DFT-r2SCAN gives interstitial carbon close to the interface of SiO<sub>2</sub> with the (1-100) face of 4H-SiC (1.1 Å past interface 1 into the amorphous SiO<sub>2</sub>, for q = +2 bound to 1 C + 1 O, for q = -2 bound to 1 O) (remark: one site in one model; shallow levels aren't counted; includes a wider rearrangement of the stack; its rebonding leaves an atom further out short of a bond) a favoured charge state with the Fermi energy at the 4H-SiC VBM of 1 e and a defect charge state with the Fermi level at the conduction band edge of 4H-SiC of -1 e.
HISS predicts that a near-interface O vacancy plus F at the 4H-SiC(0001)/Al<sub>2</sub>O<sub>3</sub> interface (0.8 Å into the a-Al<sub>2</sub>O<sub>3</sub> from interface 1, (0001) Si face of 4H-SiC in contact with Al<sub>2</sub>O<sub>3</sub>) (remark: one site in one model; shallow levels aren't counted; includes a wider rearrangement of the stack) has a favoured charge state with the Fermi energy at the 4H-SiC VBM of 1 e and a defect charge state with the Fermi level at the conduction band edge of 4H-SiC of -1 e.